Compound; System; Functional; Remark; Result
H-covered Ge(110); "reaction GeH3SiH3(g) + H* → GeH3* + SiH4(g) (exchange with a surface group; the molecule's Ge atom gives one of its own H atoms to the leaving group, and takes the surface's) at a surface Ge atom, 1.36 nm² cell"; transition-state theory on ωB97M-V//r²SCAN+rVV10 with a CCSD(T) cluster correction; not checked against measurements; "log10 of the rate of crossing the barrier in s⁻¹ (from the gas at 1 Torr, per free site, 300 °C) -8.9; log10 of the rate of crossing the barrier in s⁻¹ (from the gas at 1 Torr, per free site, 400 °C) -7.1; log10 of the rate of crossing the barrier in s⁻¹ (from the gas at 1 Torr, per free site, 500 °C) -5.8; log10 of the rate constant of crossing the barrier in s⁻¹ (from the adsorbed state, 300 °C) -0.7; log10 of the rate constant of crossing the barrier in s⁻¹ (from the adsorbed state, 400 °C) 1.3; log10 of the rate constant of crossing the barrier in s⁻¹ (from the adsorbed state, 500 °C) 2.8"
α-cristobalite SiO₂(101) at a hydroxyl coverage of 4.9 nm⁻² (one OH per silanol Si); "reaction O-SiH3* + AcOH → O-SiH2(OAc)* + H2 (co-reactant's ligand exchange; following O-H* + SiH3(NiPr2) → O-SiH3* + HNiPr2; the grafted Si is bonded to one O of the surface), 1.63 nm² supercell"; transition-state theory on r²SCAN+rVV10; this method missed its lab check on barriers; "log10 of the rate of crossing the barrier in s⁻¹ (from the gas at 1 Torr, per free site, 100 °C) -2.5; log10 of the rate of crossing the barrier in s⁻¹ (from the gas at 1 Torr, per free site, 200 °C) -2.1; log10 of the rate of crossing the barrier in s⁻¹ (from the gas at 1 Torr, per free site, 300 °C) -1.8; log10 of the rate of crossing the barrier in s⁻¹ (from the gas at 1 Torr, per free site, 400 °C) -1.6; log10 of the rate constant of crossing the barrier in s⁻¹ (from the adsorbed state, 100 °C) -1.6; log10 of the rate constant of crossing the barrier in s⁻¹ (from the adsorbed state, 200 °C) 1.1"
hydrogen-terminated silicon (110) with one Si-H bond per top-layer atom; etch step (*Si)(*SiH)2Si• + CH3Cl(g) → (*Si)(*SiH)2SiCl + CH3(g) (the dangling bond taking Cl from CH3Cl), 1.25 nm² surface cell; transition-state theory on HSE06-D3(BJ)//r²SCAN+rVV10 with a ωB97M-V cluster correction; "r2SCAN+rVV10 missed its lab check on barriers; semilocal DFT tends to lower or remove radicals' barriers"; "log10 of the rate of crossing the barrier in s⁻¹ (from the gas at 1 Torr, per free site, 25 °C) -2.8; log10 of the rate of crossing the barrier in s⁻¹ (from the gas at 1 Torr, per free site, 250 °C) -0.2; log10 of the rate of crossing the barrier in s⁻¹ (from the gas at 1 Torr, per free site, 600 °C) 1.4; log10 of the rate constant of crossing the barrier in s⁻¹ (from the adsorbed state, 25 °C) 3.5; log10 of the rate constant of crossing the barrier in s⁻¹ (from the adsorbed state, 250 °C) 7.3"
(0001) surface of β-Si₃N₄ covered with NH₂ (6.0 nm⁻²) and NH (6.0 nm⁻²); "reaction N-SiHCl2* + N → N-SiCl2* + NH (hydrogen abstraction by a radical; following N-H* + SiHCl3 → N-SiHCl2* + HCl; the grafted Si is bonded to one NH of the surface), 1.50 nm² supercell"; transition-state theory on RPBE//r²SCAN+rVV10; not checked against measurements; "log10 of the rate of crossing the barrier in s⁻¹ (from the gas at 1 Torr, per free site, 100 °C) 1.8; log10 of the rate of crossing the barrier in s⁻¹ (from the gas at 1 Torr, per free site, 200 °C) 2.5; log10 of the rate of crossing the barrier in s⁻¹ (from the gas at 1 Torr, per free site, 300 °C) 3.0; log10 of the rate of crossing the barrier in s⁻¹ (from the gas at 1 Torr, per free site, 400 °C) 3.3"